Calculated properties

## Pd5PbAs [P4/mmm, No. 123], (001) biaxial strain, ε = -0.8%
LDA results
volume per atom: 15.9 Å^3/atom

## ZnCuAl4O8 [F-43m], at 8 GPa
SevenNet-0 (machine-learned potential) results
volume per atom: 9.4 Å^3/atom